First-principles data

| compound | symmetry | theory | result |
|---|---|---|---|
| Ti13Ge2O30 | Pmmm | r²SCAN | mass per unit volume 4.17 g/cm³; cohesive energy of the solid 6.48 eV/atom |
| La8FeGa3V4O24 | P-1 | HSE06 | mass per unit volume 6.80 g/cm³; signed distance to the hull of all other phases (positive above) 10 meV atom⁻¹ |
| Ba2La8Al2Sb2O3 | P4/mmm | r²SCAN+rVV10 | mass per unit volume 6.01 g/cm³; signed distance to the hull of all other phases (positive above) 13 meV atom⁻¹; cohesive energy of the solid 5.14 eV/atom; density of states at the Fermi energy 0.59 per eV per atom |
| Mg3NiO4 | Cmcm | r²SCAN+U | mass per unit volume 3.71 g/cm³; signed distance to the hull of all other phases (positive above) 107 meV atom⁻¹ |